Calculated properties

formula & space group & method & result \\
\hline
NaTl(BH4)2 & R-3m & r2SCAN shifted to the HSE06 gap + spin-orbit coupling & refractive index at 589 nm (E ⊥ c) 1.82; refractive index along the c axis at 589 nm 1.83 \\
Sr2AgBr5 & C2/c & r2SCAN+rVV10 shifted to the HSE06 gap & refractive index at 589 nm for light polarized at 17° to a 1.95; n (E ∥ b, λ = 589 nm) 1.95; refractive index n for 589 nm light polarised at 11° to the c axis 1.97 \\
calcium carbodiimide & R-3m & r2SCAN shifted to the HSE06 gap & refractive index at 589 nm (E ⊥ c) 1.65; refractive index along the c axis at 589 nm 2.26 \\
BaSr2UO6 & Pc & r2SCAN shifted to the HSE06 gap + spin-orbit coupling & refractive index n for 589 nm light polarised at 50° to the c axis 1.93; n (E ∥ b, λ = 589 nm) 1.94; refractive index at 589 nm for light polarized at 14° to a 1.96 \\